The (110) surface of Fe6PtPdNi2 (P4mm) (7.5 Å film) was studied in PBEsol, where its DOS within ~0.2 eV of EF equals 0.972 states/eV per atom, its DOS spin polarization near EF equals -52.47 % and its maximum site-projected spin moment equals 3.037 Bohr magnetons.
Within HSEsol, a nanosheet of NbS2Te2W (Cm, No. 8) (1 ML) is found to have a DOS within ~0.2 eV of EF of 0.471 states/eV per atom.
Within MS-PBEl, a C3HfZr2(110) slab (I4/mmm, No. 139) (9.3 Å thick layer) is found to have a DOS within ~0.2 eV of EF of 0.155 states/eV per atom.
The (110) surface of Ta2Nb2CrN5 (I4mm) (4.3 Å film) was studied in BEEF-vdW (remark: not the ground state), where its DOS within ~0.2 eV of EF equals 0.548 states/eV per atom, its DOS spin polarization near EF equals 4.60 % and its maximum site-projected spin moment equals 2.710 Bohr magnetons.
Within PBEsol, the (10-10) surface of ScPd2AgGa2 (P-3m1) (7.6 Å film) is found to have a DOS within ~0.2 eV of EF of 0.535 states/eV per atom.
Within PBEsol, a C2Hf4N3Zr(100) slab (C2/m, No. 12) (18.6 Å thick layer) is found to have a DOS within ~0.2 eV of EF of 0.254 states/eV per atom.
A (100) surface slab of Ag4Zn5 (thickness ≈ 8 Å, indexed as {110} in the underlying cubic cell, Au substituted for the outermost Ag) was studied in r2SCAN, where its DOS within ~0.2 eV of EF equals 0.342 states/eV per atom.
Au3Hf2 (P4/nmm, No. 129) was studied in r2SCAN+SOC, where its DOS within ~0.2 eV of EF equals 0.284 states/eV per atom.
UPt3 (P63/mmc) was studied in r2SCAN, where its DOS within ~0.2 eV of EF equals 1.064 states/eV per atom, its DOS spin polarization near EF equals 76.53 % and its maximum site-projected spin moment equals 1.726 Bohr magnetons. Measurements on it find an ordered moment of 0.02 μB (single crystal, for U, approximate, neutron diffraction).
Within HSE12s, the (110) surface of CaYS2 (P4/mmm) (11.0 Å film) is found to have a DOS within ~0.2 eV of EF of 0.230 states/eV per atom.
Within r2SCAN+D3(BJ), a nanosheet of Mo2Se4Te2Zr (Cm, No. 8) (N = 2 layers) is found to have a DOS within ~0.2 eV of EF of 0.428 states/eV per atom.
Within WC, the (110) surface of MgZrPdZn (F-43m) (4.6 Å film) is found to have a DOS within ~0.2 eV of EF of 0.658 states/eV per atom.
Within PBEsol, a (100) surface slab of Fe3Pt (~7 Å thick, outermost Fe replaced by Mo) is found to have a DOS within ~0.2 eV of EF of 1.130 states/eV per atom, a DOS spin polarization near EF of -8.30 % and a maximum site-projected spin moment of 2.559 Bohr magnetons.
Within r2SCAN, a CLa3Sb(10-10) slab (P6_3/mmc, No. 194) (18.1 Å thick layer) is found to have a DOS within ~0.2 eV of EF of 1.021 states/eV per atom.
The (100) surface of MnFeHfSi2 (I-4m2) (3.7 Å film) was studied in PBEsol, where its DOS within ~0.2 eV of EF equals 0.601 states/eV per atom, its DOS spin polarization near EF equals -16.92 % and its maximum site-projected spin moment equals 2.113 Bohr magnetons.
The (11-20) surface of La3Bi2Te (P-3m1) (4.6 Å film) was studied in r2SCAN, where its DOS within ~0.2 eV of EF equals 0.545 states/eV per atom.
an Al3Ir2PdZr3(10-10) slab (P-62m, No. 189) (6.2 Å thick layer) was studied in PBEsol, where its DOS within ~0.2 eV of EF equals 0.944 states/eV per atom.
Within PBEsol, a PtSrZn(100) slab (P4/nmm, No. 129) (10.8 Å thick layer) is found to have a DOS within ~0.2 eV of EF of 0.372 states/eV per atom.
a Co2Ni7(11-20) slab (P-31m, No. 162) (6.4 Å thick layer) was studied in HSE06 (remark: doubtful: the run may have ended in a false, metastable or unconverged electronic or spin state), where its DOS within ~0.2 eV of EF equals 0.259 states/eV per atom, its DOS spin polarization near EF equals -18.82 % and its maximum site-projected spin moment equals 2.143 Bohr magnetons.
Within HISS, an Ir5V4W(110) slab (P4/mmm, No. 123) (5.8 Å thick layer) is found to have a DOS within ~0.2 eV of EF of 0.745 states/eV per atom.
Within PBEsol, a GeNiTa(010) slab (Pnma, No. 62) (3.7 Å thick layer) is found to have a DOS within ~0.2 eV of EF of 1.056 states/eV per atom.
The (010) surface of CrRh2 (Cmcm) (6.8 Å film) was studied in PBEsol, where its DOS within ~0.2 eV of EF equals 1.624 states/eV per atom.
The (10-10) surface of Ti2NiAl3 (P63/mmc) (13.2 Å film) was studied in LDA, where its DOS within ~0.2 eV of EF equals 1.190 states/eV per atom and its maximum site-projected spin moment equals 0.000 Bohr magnetons.
an Au6HfMg5(100) slab (C2/m, No. 12) (20.9 Å thick layer) was studied in r2SCAN+SOC, where its DOS within ~0.2 eV of EF equals 0.362 states/eV per atom.